Relaxed structures from a DFT study of the reaction Si-H* + AlMe3 → Si-AlMe2* + CH4 (ligand exchange on a hydrogen-ended surface) on 4H-SiC(0001), with one H on each top Si atom

They can include metastable forms, forms that only their symmetry keeps from distorting, and reference structures, such as a clean host or a free molecule. Many lattices were held, and may come from another functional. Learned potentials proposed many of the starting structures, and made any amorphous part.

A slab (1 Al, 50 C, 29 H and 48 Si atoms), relaxed in r2SCAN+rVV10 with the first 36 atoms held:
128
Lattice="10.6518 0 0 -5.3259 9.2248 0 0 0 27.5" pbc="T T F"
H 0 0 6
H 5.326 0 6
H 2.663 1.537 6
H 7.989 1.537 6
H 0 3.075 6
H 5.326 3.075 6
H -2.663 4.612 6
H 2.663 4.612 6
H 0 6.15 6
H 5.326 6.15 6
H -2.663 7.687 6
H 2.663 7.687 6
C 0 0 7.098
C 5.326 0 7.098
C 2.663 1.537 7.098
C 7.989 1.537 7.098
C 0 3.075 7.098
C 5.326 3.075 7.098
C -2.663 4.612 7.098
C 2.663 4.612 7.098
C 0 6.15 7.098
C 5.326 6.15 7.098
C -2.663 7.687 7.098
C 2.663 7.687 7.098
Si 3.551 0 7.729
Si 8.876 0 7.729
Si 0.888 1.537 7.729
Si 6.214 1.537 7.729
Si -1.775 3.075 7.729
Si 3.551 3.075 7.729
Si 0.888 4.612 7.729
Si 6.214 4.612 7.729
Si -1.775 6.15 7.729
Si 3.551 6.15 7.729
Si -4.438 7.687 7.729
Si 0.888 7.687 7.729
C 3.551 0 9.615
C 8.877 0 9.615
C 0.888 1.537 9.615
C 6.214 1.538 9.615
C -1.775 3.076 9.615
C 3.551 3.075 9.615
C 0.888 4.612 9.616
C 6.214 4.613 9.615
C -1.775 6.15 9.616
C 3.552 6.15 9.615
C -4.438 7.687 9.615
C 0.888 7.687 9.615
Si 0 0 10.244
Si 5.326 0 10.243
Si 2.664 1.537 10.243
Si 7.99 1.538 10.243
Si 0 3.075 10.243
Si 5.326 3.076 10.243
Si -2.663 4.613 10.245
Si 2.664 4.613 10.244
Si 0 6.15 10.243
Si 5.327 6.15 10.245
Si -2.663 7.687 10.245
Si 2.664 7.686 10.244
C 5.325 0.001 12.124
C 2.664 1.538 12.125
C 7.99 1.537 12.124
C 0.001 3.074 12.124
C 5.326 3.076 12.126
C -2.664 4.613 12.127
C 2.665 4.614 12.127
C 0 6.15 12.125
C 5.327 6.15 12.126
C -2.663 7.687 12.127
C 2.664 7.686 12.126
C -5.325 9.224 12.126
Si 1.776 0.001 12.758
Si 7.101 0.001 12.755
Si -0.887 1.536 12.759
Si 4.439 1.539 12.76
Si 1.776 3.075 12.757
Si 7.101 3.075 12.757
Si -0.887 4.612 12.757
Si 4.442 4.618 12.765
Si 1.776 6.15 12.76
Si 7.097 6.15 12.768
Si -0.888 7.687 12.759
Si 4.441 7.683 12.765
C 1.775 0.001 14.65
C 7.099 0.004 14.643
C 1.775 3.073 14.647
C 7.1 3.075 14.649
C -0.884 4.611 14.647
C -0.887 1.537 14.656
C 4.438 1.538 14.656
C 4.44 4.616 14.654
C -3.55 6.15 14.66
C 1.776 6.151 14.654
C -0.885 7.688 14.651
C 4.438 7.685 14.654
Si 5.329 0 15.267
Si 2.661 1.538 15.266
Si 7.987 1.538 15.265
Si 0.002 3.076 15.267
Si 5.324 3.082 15.26
Si -2.659 4.612 15.26
Si 2.665 4.608 15.258
Si 0 6.149 15.267
Si -2.662 7.688 15.261
Si 2.663 7.695 15.26
Si 5.324 9.219 15.259
Si 5.328 6.151 15.363
H -2.644 4.583 16.746
H 2.661 4.584 16.749
H 2.647 7.725 16.746
H 2.657 1.54 16.757
H 7.982 1.535 16.756
H 0.005 3.08 16.757
H 5.327 3.103 16.759
H -0.005 6.147 16.759
H -2.663 7.715 16.752
H 0.009 9.223 16.758
H 5.332 9.197 16.759
Al 5.325 6.145 17.896
H -2.779 6.172 18.524
H 2.765 6.162 18.495
C 6.934 5.824 18.958
C 3.71 6.452 18.955
H 7.047 4.743 19.121
H 3.634 7.524 19.187
H 3.802 5.933 19.916
H 6.82 6.279 19.949

A slab (1 Al, 50 C, 29 H and 48 Si atoms), relaxed in r2SCAN+rVV10 with the first 36 atoms held:
128
Lattice="10.6518 0 0 -5.3259 9.2248 0 0 0 27.5" pbc="T T F"
H 0 0 6
H 5.326 0 6
H 2.663 1.537 6
H 7.989 1.537 6
H 0 3.075 6
H 5.326 3.075 6
H -2.663 4.612 6
H 2.663 4.612 6
H 0 6.15 6
H 5.326 6.15 6
H -2.663 7.687 6
H 2.663 7.687 6
C 0 0 7.098
C 5.326 0 7.098
C 2.663 1.537 7.098
C 7.989 1.537 7.098
C 0 3.075 7.098
C 5.326 3.075 7.098
C -2.663 4.612 7.098
C 2.663 4.612 7.098
C 0 6.15 7.098
C 5.326 6.15 7.098
C -2.663 7.687 7.098
C 2.663 7.687 7.098
Si 3.551 0 7.729
Si 8.877 0 7.729
Si 0.888 1.537 7.729
Si 6.214 1.537 7.729
Si -1.775 3.075 7.729
Si 3.551 3.075 7.729
Si 0.888 4.612 7.729
Si 6.213 4.612 7.729
Si -1.775 6.15 7.729
Si 3.551 6.15 7.729
Si -4.438 7.687 7.729
Si 0.888 7.687 7.729
C 3.55 0 9.615
C 8.877 0 9.615
C 0.888 1.537 9.615
C 6.214 1.538 9.615
C -1.776 3.075 9.615
C 3.551 3.075 9.615
C 0.888 4.612 9.615
C 6.214 4.613 9.615
C -1.775 6.15 9.615
C 3.551 6.15 9.615
C -4.438 7.687 9.615
C 0.888 7.688 9.615
Si 0 0 10.243
Si 5.325 0 10.243
Si 2.664 1.537 10.242
Si 7.99 1.538 10.242
Si 0 3.075 10.242
Si 5.326 3.076 10.243
Si -2.664 4.613 10.244
Si 2.664 4.613 10.244
Si 0 6.15 10.243
Si 5.327 6.15 10.244
Si -2.663 7.687 10.244
Si 2.663 7.687 10.243
C 5.325 0.001 12.124
C 2.664 1.538 12.124
C 7.99 1.537 12.124
C 0 3.074 12.124
C 5.326 3.076 12.126
C -2.664 4.613 12.127
C 2.664 4.613 12.126
C 0 6.15 12.125
C 5.327 6.15 12.125
C -2.664 7.687 12.126
C 2.663 7.686 12.125
C -5.326 9.224 12.125
Si 1.775 0 12.756
Si 7.101 0 12.756
Si -0.887 1.536 12.759
Si 4.439 1.539 12.76
Si 1.775 3.075 12.756
Si 7.101 3.074 12.757
Si -0.888 4.612 12.757
Si 4.441 4.618 12.764
Si 1.775 6.15 12.759
Si 7.098 6.15 12.767
Si -0.888 7.688 12.758
Si 4.44 7.683 12.763
C 1.774 0.001 14.648
C 7.099 0.003 14.644
C 1.774 3.072 14.644
C 7.099 3.074 14.648
C -0.885 4.611 14.648
C -0.885 7.688 14.649
C -0.888 1.537 14.656
C 4.438 1.539 14.657
C 4.439 4.616 14.653
C 1.776 6.15 14.654
C -3.549 6.15 14.658
C 4.437 7.685 14.651
Si 5.328 0 15.267
Si 2.66 1.538 15.266
Si 7.986 1.537 15.265
Si 0.002 3.076 15.266
Si 5.324 3.082 15.261
Si -2.661 4.611 15.259
Si 2.664 4.607 15.258
Si -0.001 6.149 15.267
Si -2.661 7.689 15.26
Si 2.663 7.693 15.259
Si 5.324 9.217 15.257
Si 5.328 6.151 15.358
H 2.656 4.579 16.746
H 7.996 4.578 16.747
H -2.656 7.719 16.749
H 2.652 7.72 16.747
H 2.653 1.539 16.757
H 7.982 1.534 16.756
H 0.006 3.079 16.757
H 5.33 3.106 16.76
H -0.007 6.149 16.759
H 0.007 9.221 16.757
H 5.331 9.191 16.758
Al 5.34 6.201 17.886
H -2.731 6.093 18.443
H 2.771 6.068 18.47
C 6.972 6.229 18.961
C 3.711 6.329 18.958
H 3.615 7.369 19.302
H -3.635 7.199 19.477
H 6.904 5.47 19.751
H 3.811 5.717 19.862
